{"compound": "BeIn2Te4", "space_group": "I-4", "method": "DFT (r2SCAN)", "magnetic moment [μB/atom]": 0.0}
{"compound": "ErMoGa5", "space_group": "P4/mmm", "method": "DFT (r2SCAN)", "remark": "4f levels left out", "computed band gap [eV]": 0.0}
{"compound": "Ba2MnTiO6", "space_group": "R3m", "method": "DFT (r2SCAN)", "volume [Å³/atom]": 13}
{"compound": "Tl6Cr2O7", "space_group": "P-6", "method": "DFT (r2SCAN)", "largest atomic moment [μB]": 1.76, "magnetisation [T]": 0.15, "size of the spin polarisation at Fermi level [%]": 100, "lead of parallel spins over the best other order [meV per magnetic atom]": 2}
{"compound": "K3BP2", "space_group": "C2/c", "method": "DFT (r2SCAN)", "magnetic moment [μB/atom]": 0.0}
{"compound": "TmHfPd4Sn2", "space_group": "R-3m", "method": "DFT-PBE", "remark": "4f moments left out", "magnetic moment [μB/atom]": 0.0}
{"compound": "K5CuSb2", "space_group": "R-3m", "method": "r²SCAN+rVV10", "density [g/cm³]": 2.99, "energy above competing phases [meV/atom]": 4, "cohesive energy [eV/atom]": 2.27}
{"compound": "BaNi(CO3)2", "space_group": "P-31c", "method": "DFT (r2SCAN)", "formation energy [eV/atom]": -1.9}
{"compound": "K2Ag3Mn3Te6", "space_group": "Imm2", "method": "r²SCAN+rVV10", "density [g/cm³]": 5.14, "energy above competing phases [meV/atom]": 43, "cohesive energy [eV/atom]": 3.18, "states at Fermi level [per eV per atom]": 0.22}
{"compound": "LaPd2O6", "space_group": "P-31m", "method": "DFT (r2SCAN)", "volume [Å³/atom]": 13}
{"compound": "Gd3CSe2F", "space_group": "P63/mmc", "method": "DFT-PBE", "formation energy [eV/atom]": -1.8}
{"compound": "Mn3VO4", "space_group": "Pm-3m", "method": "r²SCAN+U", "volume [Å³/atom]": 11}